Simulation summary

Compound  Theory  r(Ga-C), leaving ligand, reactant geometry [angstrom]  Σ(Wiberg-Mayer bond orders) to the leaving ligand  Relaxed stretching force constant of the bond being broken [N/m]  net charge on the dissociating ligand in the undissociated reactant from Bader analysis [e]  Electronic bond dissociation energy without fragment relaxation [kJ mol⁻¹]
gas-phase reaction GaH2Me → GaH2 + Me  PBE0-D3(BJ)  1.954  0.92  236  -0.41  360
gas-phase reaction Ga(vinyl)3 → Ga(vinyl)2 + vinyl  PBE0-D3(BJ)  1.943  0.89  248  -0.45  383